Computed values

Within r2SCAN+rVV10 shifted to the HSE06 gap, triclinic C₁₂H₃₈B₄N₂O₆ in P1̄ is found to have a direct absorption onset at α = 1 μm⁻¹ of 7.40 eV, a calculated optical absorption onset relative to Eg of 0.20 eV, a direct absorption onset at α = 10 μm⁻¹ of 7.75 eV, a direct absorption coefficient at 589 nm of 0.00 per μm and a photovoltaic efficiency limit of a 0.5 μm film from direct optical transitions of 0.0 %.
rhombohedral Au₂Ba₃ in R3̄c was studied in r2SCAN meta-GGA, where its Ba 5d partial density of states at the Fermi level per eV per Ba atom equals 0.67 and its Au 5d partial density of states at the Fermi level per eV per Au atom equals 0.020.
monoclinic ThCeNa₂Se₄ in P2/m was studied in r2SCAN+rVV10, where its formation enthalpy equals -1.82 eV/atom.
hexagonal ordered Sn₀.₅Ge₀.₅ in P6₃mc was studied in HSE06 hybrid DFT, where its calculated bandgap equals 0.00 eV.
Within r2SCAN+rVV10, Rb3BP2 in C2/c is found to have a m* of holes at 10° from the a-axis of 2.1 mₑ, a hole effective mass mh* at 10° from the (001) normal of 2.5 mₑ and an effective mass of holes in the b direction of 4.0 mₑ.
tetragonal In₁₁Mg in P4/mmm was studied in r2SCAN meta-GGA, where its ħω_p (intraband, unscreened) equals 8.43 eV, its lowest principal unscreened plasma frequency equals 7.64 eV, its ħω of the lowest plasmon equals 11.14 eV, its LSPR quality factor −ε′/ε″ (λ = 633 nm) equals 2.7, its solar absorptance at zero transmittance equals 10 % and its daylight transmission at 10 nm thickness equals 14 %.
Within r2SCAN meta-GGA, LaRuZn3 in P21/m is found to have an ωp of 3.74 eV, a Fermi velocity vF (rms) of 4.64 ×10⁵ m/s, a bulk resistivity × electron mean free path of 17.2 ×10⁻¹⁶ Ω m², a smallest principal plasma frequency of 2.43 eV, a largest principal plasma frequency of 5.43 eV and a ρλ product along the best axis of 8.61 ×10⁻¹⁶ Ω m².
Cs2In7Bi in P-4m2 was studied in r2SCAN meta-GGA, where its volume equals 33.8 Å3/atom.
hexagonal Rh₃EuB₂ in P6/mmm was studied in r2SCAN meta-GGA, where its optical reflectivity R at 450 nm equals 42 %, its optical reflectivity R at 550 nm equals 50 %, its optical reflectivity R at 633 nm equals 54 % and its optical reflectivity R at 650 nm equals 54 %.
Within r2SCAN+rVV10, tetragonal ordered Cs₀.₅K₀.₅Au₂P in I4̄m2 is found to have an avg. Bader vol. (Cs) of 40.5 Å³, an avg. Bader vol. (K) of 26.0 Å³, an avg. Bader vol. (Au) of 33.0 Å³ and an avg. Bader vol. (P) of 23.3 Å³.
Cs3TlCe2S6 in C2/m was studied in r2SCAN+rVV10 shifted to the HSE06 gap, where its long-wavelength refractive index equals 2.40, its ε∞ equals 5.77, its real part of the complex refractive index at 589 nm equals 2.63, its double refraction at long wavelengths equals 0.344, its Δn at 589 nm equals 0.496 and its direct absorption onset at α = 1 μm⁻¹ equals 1.61 eV.
trigonal CuRhNa₂H₆ in P3̄m1 was studied in r2SCAN meta-GGA, where its EFG Vzz (Na) equals 1.23 ×10²¹ V/m², its asymmetry parameter of the electric field gradient at Na equals 0.00, its absolute value of eQV_zz/h at the sodium nucleus equals 3.09 MHz, its highest nuclear quadrupole resonance frequency of sodium equals 1.55 MHz, its EFG Vzz (Rh) equals 2.36 ×10²¹ V/m² and its asymmetry parameter of the electric field gradient at Rh equals 0.00.
monoclinic Ti₆ON₅ in C2/m was studied in r2SCAN meta-GGA, where its ħω_p (intraband, unscreened) equals 4.88 eV, its lowest principal unscreened plasma frequency equals 4.03 eV, its ħω of the lowest plasmon equals 12.44 eV, its LSPR quality factor −ε′/ε″ (λ = 633 nm) equals 2.0, its solar absorptance at zero transmittance equals 24 % and its daylight transmission at 10 nm thickness equals 51 %.
Within r2SCAN shifted to the HSE06 gap, Ba2V2TeO10 in Pbca is found to have a long-wavelength refractive index of 2.04, an ε∞ of 4.18, a real part of the complex refractive index at 589 nm of 2.10, a double refraction at long wavelengths of 0.033, a Δn at 589 nm of 0.035 and an Abbe number of 23.
Within r2SCAN meta-GGA, CsCu2F7 in C2/c is found to have an average electron effective mass of 27.00 mₑ.
Within r2SCAN+rVV10, C18H20MnN4O6S2 in P-1 is found to have an electron DOS mass mde of 3.9 mₑ, a conduction-band effective DOS at 300 K of 1.9e+20 cm^-3, an energy offset of the next same-spin conduction band of 0.19 eV, an energy separation to the opposite-spin conduction band minimum of 0.04 eV, an effective mass of a hole (m*h) of 14 mₑ and a valence band DOS mass of 7.5 mₑ.
monoclinic AlMg₂ in C2/m was studied in r2SCAN meta-GGA, where its worst-axis ρ0λ equals 10.5 ×10⁻¹⁶ Ω m².
Within r2SCAN meta-GGA, monoclinic WZrBaN₄ in P2₁/m is found to have a shortest W–N bond length of 1.79 Å, a shortest Zr–N bond length of 2.15 Å and a shortest Ba–N bond length of 2.57 Å.
Within r2SCAN meta-GGA, orthorhombic Ga₃Ru₄Ge in Pmmm is found to have a volume of 13.5 Å3/atom.
Within r2SCAN meta-GGA, tetragonal Sn₃InMg₁₂ in P4/mmm is found to have an In 5s partial density of states at the Fermi level per eV per In atom of 0.061, an In 5p partial density of states at the Fermi level per eV per In atom of 0.75, a Sn 5s partial density of states at the Fermi level per eV per Sn atom of 0.035 and a Sn 5p partial density of states at the Fermi level per eV per Sn atom of 0.49.
Within r2SCAN+rVV10, orthorhombic VCuRb₂S₄ in Fddd is found to have a number of 4p electrons per rubidium atom in filled states of 6.0, a mean energy of the filled rubidium 4p states measured from the valence band edge of -10.52 eV, a number of 3d electrons per copper atom in filled states of 9.6, a mean energy of the filled copper 3d states measured from the valence band edge of -2.17 eV, a number of 3d electrons per vanadium atom in filled states of 3.8 and a mean energy of the filled vanadium 3d states measured from the valence band edge of -2.70 eV.
triclinic CsPO₂S in P1̄ was studied in HSE06 hybrid DFT, where its calculated minimum direct band gap equals 5.56 eV and its calculated band gap including spin-orbit coupling equals 5.56 eV.
hexagonal Mg₆Ca₂Ge₃ in P6̄2m was studied in r2SCAN meta-GGA, where its interband part of Im ε(ω) at a photon energy of 3 eV equals 19 and its interband part of Im ε(ω) at a photon energy of 5 eV equals 3.9.
Within r2SCAN meta-GGA, orthorhombic Zn₂RhSc in Pmmn is found to have a calculated bandgap of 0.00 eV.
Pd5Pt5Cu2 in C2/m was studied in r2SCAN meta-GGA, where its avg. Bader vol. (Pd) equals 14.3 Å³, its avg. Bader vol. (Pt) equals 16.5 Å³ and its avg. Bader vol. (Cu) equals 10.3 Å³.
Within r2SCAN meta-GGA, tetragonal Al₂Ga₂Pr in I4/mmm is found to have an elastic modulus c11 of 117 GPa, an elastic modulus c12 of 69.4 GPa, an elastic modulus c13 of 54.7 GPa, an elastic modulus c33 of 136 GPa, an elastic modulus c44 of 26.2 GPa and an elastic modulus c66 of 52.1 GPa.
Within r2SCAN meta-GGA, cubic IrSrAs in P2₁3 is found to have a ħω_p (intraband, unscreened) of 2.56 eV, a ħω of the lowest plasmon of 13.45 eV, a solar absorptance at zero transmittance of 51 %, a daylight transmission at 10 nm thickness of 24 % and an average interband ε₂ between 800 and 2500 nm of 22.
trigonal TlYSe₂O₈ in P3̄m1 was studied in r2SCAN meta-GGA, where its mean atoms-in-molecules (AIM) charge on Tl equals 0.87 e, its mean atoms-in-molecules (AIM) charge on Y equals 2.38 e, its mean atoms-in-molecules (AIM) charge on Se equals 3.05 e and its mean atoms-in-molecules (AIM) charge on O equals -1.17 e.
Within r2SCAN meta-GGA, tetragonal PuCaNa₂F₈ in I4̄m2 is found to have a net magnetic moment μ of 0.33 Bohr magnetons per atom.
K3As2Br6Cl3 in P-3m1 was studied in r2SCAN+rVV10, where its volume equals 29.9 Å3/atom.
orthorhombic YCaSi₄ in Immm was studied in r2SCAN meta-GGA, where its interband part of Im ε(ω) at a photon energy of 0.5 eV equals 78, its interband part of Im ε(ω) at a photon energy of 0.75 eV equals 61, its interband part of Im ε(ω) at a photon energy of 1 eV equals 47, its interband part of Im ε(ω) at a photon energy of 1.25 eV equals 34, its interband part of Im ε(ω) at a photon energy of 1.5 eV equals 27 and its interband part of Im ε(ω) at a photon energy of 2 eV equals 13.
Within r2SCAN meta-GGA, La2PdGa7 in P-4m2 is found to have an optical reflectivity R at 450 nm of 59 %, an optical reflectivity R at 550 nm of 63 %, an optical reflectivity R at 633 nm of 65 % and an optical reflectivity R at 650 nm of 65 %.